the gas-phase dissociative ionization e⁻ + MgCl(NMe2) → Mg(NMe2)⁺ + Cl + 2 e⁻ was studied in B2GP-PLYP-D3(BJ)//ωB97X-D3(BJ) (remark: not checked against measurements; a ground state's spin is unsure), where its thermodynamic energy threshold E<sub>thr</sub> at 0 K equals 11.62 eV. Within B2GP-PLYP-D3(BJ)//ωB97X-D3(BJ), the CF<sub>2</sub>CH<sub>2</sub>OH⁺ + F + 2e⁻ channel in electron ionization of gaseous CF<sub>3</sub>CH<sub>2</sub>OH (parent molecule: 2,2,2-trifluoroethanol) (remark: this method's mean absolute error is over its lab check's limit) is found to have a thermodynamic energy threshold E<sub>thr</sub> at 0 K of 13.20 eV. the gas-phase dissociative ionization e⁻ + W(SiMe3)F5 → W(SiMe3)F4 + F⁺ + 2 e⁻ was studied in ωB97M-V//ωB97X-D3(BJ) (remark: not checked against measurements), where its thermodynamic energy threshold E<sub>thr</sub> at 0 K equals 21.66 eV. Within r2SCAN-D4//ωB97X-D3(BJ), H⁺ fragment ion production via e⁻ + C<sub>2</sub>HF → C<sub>2</sub>F + H⁺ + 2e⁻ in the gas phase (parent molecule: fluoroacetylene) is found to have a thermodynamic energy threshold E<sub>thr</sub> at 0 K of 19.10 eV. the gas-phase dissociative electron attachment e⁻ + SiMe2(OEt)2 → SiMe(OEt)2⁻ + CH3 was studied in B2GP-PLYP-D3(BJ)//ωB97X-D3(BJ) (remark: not checked against measurements), where its thermodynamic energy threshold E<sub>thr</sub> at 0 K equals 2.91 eV. Within PBE0-D3(BJ)//ωB97X-D3(BJ), H⁺ fragment ion production via e⁻ + GaH<sub>2</sub>(AsH<sub>3</sub>) → GaH(AsH<sub>3</sub>) + H⁺ + 2e⁻ in the gas phase (remark: not checked against measurements) is found to have a thermodynamic energy threshold E<sub>thr</sub> at 0 K of 15.48 eV. the gas-phase dissociative ionization e⁻ + InMe2(CF3) → InMe(CF3)⁺ + CH3 + 2 e⁻ was studied in CCSD(T)//ωB97X-D3(BJ) (remark: not checked against measurements), where its thermodynamic energy threshold E<sub>thr</sub> at 0 K equals 9.53 eV. Within PBE0-D3(BJ)//ωB97X-D3(BJ), the process PbCl(g) + e⁻ → Pb(g) + Cl⁺(g) + 2e⁻ (remark: not checked against measurements; an atom's spin-orbit lowering may be too small) is found to have a thermodynamic energy threshold E<sub>thr</sub> at 0 K of 16.28 eV. the gas-phase dissociative ionization e⁻ + SiH2(nBu) → SiH2⁺ + nBu + 2 e⁻ was studied in r2SCAN-D4//ωB97X-D3(BJ) (remark: not checked against measurements), where its thermodynamic energy threshold E<sub>thr</sub> at 0 K equals 11.61 eV. Within CCSD(T)//ωB97X-D3(BJ), dissociative electron attachment to gas-phase NbF<sub>5</sub> yielding NbF<sub>4</sub>⁻ + F (remark: not checked against measurements) is found to have a thermodynamic energy threshold E<sub>thr</sub> at 0 K of 3.60 eV. the gas-phase dissociative electron attachment e⁻ + EtCHO → CH2CHO⁻ + CH3 (parent molecule: propanal) was studied in ωB97M-V//ωB97X-D3(BJ) (remark: not checked against measurements), where its thermodynamic energy threshold E<sub>thr</sub> at 0 K equals 1.77 eV. Within B2GP-PLYP-D3(BJ)//ωB97X-D3(BJ), the gas-phase dissociative electron attachment e⁻ + Rh(Me-amd)(cod) → Rh(Me-amd)⁻ + cod (Me-amd: N,N'-dimethylacetamidinato, cod: 1,5-cyclooctadiene) (remark: not checked against measurements; a ground state's spin is unsure) is found to have a thermodynamic energy threshold E<sub>thr</sub> at 0 K of 3.91 eV. the gas-phase dissociative electron attachment e⁻ + ReO(NMe2) → ReO⁻ + NMe2 was studied in r2SCAN-D4//ωB97X-D3(BJ) (remark: not checked against measurements), where its thermodynamic energy threshold E<sub>thr</sub> at 0 K equals 2.50 eV. Within B2GP-PLYP-D3(BJ)//ωB97X-D3(BJ), the gas-phase ion-pair formation e⁻ + BCl3(PMe3) → BCl3⁻ + PMe3⁺ + e⁻ (remark: not checked against measurements) is found to have a thermodynamic energy threshold E<sub>thr</sub> at 0 K of 8.55 eV. the gas-phase dissociative electron attachment e⁻ + AlMe2(SH) → AlMe2⁻ + SH was studied in CCSD(T)//ωB97X-D3(BJ) (remark: not checked against measurements), where its thermodynamic energy threshold E<sub>thr</sub> at 0 K equals 3.24 eV. the gas-phase dissociative electron attachment e⁻ + Si(NHtBu) → Si + NHtBu⁻ was studied in ωB97M-V//ωB97X-D3(BJ) (remark: not checked against measurements), where its thermodynamic energy threshold E<sub>thr</sub> at 0 K equals 3.47 eV. Within B2GP-PLYP-D3(BJ)//ωB97X-D3(BJ), the gas-phase ion-pair formation e⁻ + SbO(OH)2 → Sb(OH)2⁺ + O⁻ + e⁻ (remark: not checked against measurements) is found to have a thermodynamic energy threshold E<sub>thr</sub> at 0 K of 9.13 eV. the gas-phase dissociative ionization e⁻ + SnFCl3 → SnFCl2 + Cl⁺ + 2 e⁻ was studied in PBE0-D3(BJ)//ωB97X-D3(BJ) (remark: not checked against measurements), where its thermodynamic energy threshold E<sub>thr</sub> at 0 K equals 16.46 eV. the gas-phase dissociative ionization e⁻ + BMe(OiPr) → BMe + OiPr⁺ (rearranged) + 2 e⁻ was studied in ωB97M-V//ωB97X-D3(BJ) (remark: not checked against measurements), where its thermodynamic energy threshold E<sub>thr</sub> at 0 K equals 10.19 eV. the H<sub>2</sub>O⁺ + InCl<sub>2</sub> + 2e⁻ fragmentation channel of gas-phase InCl<sub>2</sub>(OH<sub>2</sub>) under electron impact was studied in CCSD(T)//ωB97X-D3(BJ) (remark: not checked against measurements), where its thermodynamic energy threshold E<sub>thr</sub> at 0 K equals 13.15 eV. Within CCSD(T)//ωB97X-D3(BJ), dissociative electron attachment to gas-phase SiFCl<sub>3</sub> yielding SiCl<sub>3</sub>⁻ + F (remark: not checked against measurements) is found to have a thermodynamic energy threshold E<sub>thr</sub> at 0 K of 3.76 eV. Within ωB97M-V//ωB97X-D3(BJ), the gas-phase dissociative electron attachment e⁻ + SnMe(CF3) → SnMe + CF3⁻ (remark: not checked against measurements) is found to have a thermodynamic energy threshold E<sub>thr</sub> at 0 K of 0.69 eV. the NH⁻ + CH⁺ ion-pair channel of gas-phase HCNH under electron impact (parent molecule: iminomethyl radical) was studied in CCSD(T)//ωB97X-D3(BJ) (remark: not checked against measurements), where its thermodynamic energy threshold E<sub>thr</sub> at 0 K equals 17.18 eV. Within r2SCAN-D4//ωB97X-D3(BJ), dissociative electron attachment to gas-phase CF<sub>3</sub>CF<sub>2</sub>CHF<sub>2</sub> yielding CF<sub>3</sub>CF<sub>2</sub>CHF⁻ + F (parent molecule: 1,1,1,2,2,3,3-heptafluoropropane) (remark: not checked against measurements) is found to have a thermodynamic energy threshold E<sub>thr</sub> at 0 K of 3.25 eV. the gas-phase dissociative ionization e⁻ + GeH3(vinyl) → GeH2(vinyl)⁺ + H + 2 e⁻ was studied in PBE0-D3(BJ)//ωB97X-D3(BJ) (remark: not checked against measurements), where its thermodynamic energy threshold E<sub>thr</sub> at 0 K equals 10.52 eV. Within CCSD(T)//ωB97X-D3(BJ), the fragmentation of an isolated SiCl<sub>2</sub>(OH<sub>2</sub>) molecule into SiCl<sub>2</sub>⁻ and H<sub>2</sub>O upon electron attachment (remark: not checked against measurements) is found to have a thermodynamic energy threshold E<sub>thr</sub> at 0 K of -0.76 eV. Within B2GP-PLYP-D3(BJ)//ωB97X-D3(BJ), the gas-phase dissociative electron attachment e⁻ + CFCl2Br → CCl2Br + F⁻ (remark: not checked against measurements) is found to have a thermodynamic energy threshold E<sub>thr</sub> at 0 K of 1.01 eV. the gas-phase dissociative ionization e⁻ + SiH2(OSiH3) → SiH(OSiH3)⁺ + H + 2 e⁻ was studied in r2SCAN-D4//ωB97X-D3(BJ) (remark: not checked against measurements), where its thermodynamic energy threshold E<sub>thr</sub> at 0 K equals 10.82 eV. Within r2SCAN-D4//ωB97X-D3(BJ), the gas-phase dissociative electron attachment e⁻ + GaF2Cl → GaF2⁻ + Cl (remark: not checked against measurements) is found to have a thermodynamic energy threshold E<sub>thr</sub> at 0 K of 1.30 eV. the SiH<sub>2</sub>F⁺ + I + 2e⁻ channel in electron ionization of gaseous SiH<sub>2</sub>FI was studied in ωB97M-V//ωB97X-D3(BJ) (remark: not checked against measurements), where its thermodynamic energy threshold E<sub>thr</sub> at 0 K equals 11.22 eV. Within r2SCAN-D4//ωB97X-D3(BJ), the gas-phase dissociative ionization e⁻ + SeCl(NH2) → Se(NH2) + Cl⁺ + 2 e⁻ (remark: not checked against measurements) is found to have a thermodynamic energy threshold E<sub>thr</sub> at 0 K of 15.63 eV. the OH⁺ + AsH + 2e⁻ fragmentation channel of gas-phase AsH(OH) under electron impact was studied in CCSD(T)//ωB97X-D3(BJ) (remark: not checked against measurements), where its thermodynamic energy threshold E<sub>thr</sub> at 0 K equals 16.16 eV.